Formula & Symmetry & Case & Theory & Remark & Ag 3d core-level shift with respect to Ag_Zn in the -1 charge state [eV] \\
\hline
wurtzite ZnO & P63mc & Ag on Zn's site next to Si on Zn's site, charge +1, atom: Ag with 4 O at 2.21 to 2.44 Å, part of the defect & PBEsol ΔSCF on r2SCAN geometries & such values missed their lab check, which had only other elements & 0.96 \\